Simulation summary

r²SCAN run on LaY2Pd in Cmcm finished: log moment slope with log volume = 1.13, hydrostatic bulk modulus = 40.7 GPa
r²SCAN run on tetragonal AgCdF4 in I4/mcm finished: electron density of states mass = 28 m_e, effective density of conduction states at 300 K = 3.8e+21 per cm³, distance to the next conduction band of its spin = 0.00 eV, hole density of states mass = 34 m_e, effective density of valence states at 300 K = 4.9e+21 per cm³, distance to the next valence band of its spin = 0.00 eV